Simulation summary

We ran r²SCAN on hydrogen interstitial near the interface between orthorhombic HfO2(100) and amorphous SiO2 (1.8 Å deep in the amorphous SiO2 measured from interface #1, number of bonds: 1 to O for charge +1 e, 1 to Si for charge -1 e) (remark: one site in one model; the same calculation in HSE06 missed its lab check) and found that its ε(+1/-1) above the valence band of orthorhombic-phase HfO2 is 2.84 eV. When an O atom (of a hydroxyl; neighbours In at 2.10 Å (which has 6 O), In at 2.11 Å (5 O), In at 2.25 Å (6 O); H at 0.991 Å; 0.99 Å from the defect) at interstitial H (charge +1; as a hydroxyl; nearest metals In at 2.3 Å, In at 2.6 Å, In at 2.7 Å, In at 2.9 Å and In at 3.3 Å) in amorphous oxide with a metal composition of In:Ga:Zn = 3:1:1 is calculated with LAK with a full core hole on r2SCAN geometries (remark: such values missed their lab check; a learned potential made the glass; includes a lasting rearrangement of the glass), the ΔE_onset (O K-edge XAS, relative to the same atom without the defect) is 2.40 eV and the O K-edge XAS spectral centroid relative to that of the same atom in the absence of the defect is 1.17 eV. We ran r2SCAN+rVV10//rev-vdW-DF2 on the reaction Si2H6* → SiH3SiH2* + H* on Si-terminated Mo3Si(110) precovered with 8.9 Cl per nm² (1.35 nm² cell) (remark: the same calculation in rev-vdW-DF2 missed its lab check on clean surfaces' barriers; an adsorbed state may be short-lived; the layer rearranges into a higher form than its reference, and a lower one may exist; no saddle, and the path may rise further) and found that its Ea along the proposed path (from the adsorbed reactant) is 1.09 eV. We ran PBEsol on r2SCAN+rVV10 geometries on a free-standing (100) film of 6 cation layers cut from rutile (P42/mnm) GeO2 (2×2 cell, with 3 H2O taken up on each face per 51 Å² cell) (remark: the same calculation in r2SCAN+rVV10 missed its lab check) and found that its surface energy (mean of both faces, relative to the crystal and free H2O at 0 K) is -0.06 J/m^2 and its average adsorption energy E_ads per H2O molecule, referenced to the clean slab (negative if favourable) is -1.152 eV.